First-principles data

formula  space group  system  functional  result
Re3Ir  Pm-3m  -1% biaxial strain in the (001) plane  PBEsol  average volume per atom 14.2 Å3/atom
Ce2YMn4Sn4  Immm  -  PET-OMat-S (machine-learned potential)  average volume per atom 22.2 Å3/atom
Ga4AlP2As3  Imm2  +1.2% biaxial strain in the (010) plane  HSE06  computed minimum direct band gap 1.879 eV; median ħω of optical transitions 5.111 eV
pyrochlore Lu2V2O7  Fd-3m  -  MACE-MPA-0 (machine-learned potential)  average volume per atom 11.3 Å3/atom